{"formula": "bare monoclinic HfO2(-111)", "case": "O atom (bonded to C, and to Hf of the surface; O-C 1.17 Å, O-surface Hf 2.45 Å; one of 2 alike) of intact adsorbed dicobalt hexacarbonyl tert-butylacetylene, coverage 0.76 per nm²", "xc": "r2SCAN ΔSCF on r2SCAN+rVV10 geometries", "remark": "its lab check passed, but had no case like this; at best metastable, as a reacted form is lower; less sure, as electrons probably drifted into a level that the hole pulls down", "core-level O 1s binding energy (from the vacuum level of the adsorbate-free surface, calibrated to one measured line) [eV]": 538.51, "core-level O 1s binding-energy shift (relative to the substrate's own line) [eV]": 3.02, "final-state (screening) part of the O 1s shift (relative to the substrate's own line) [eV]": 0.55}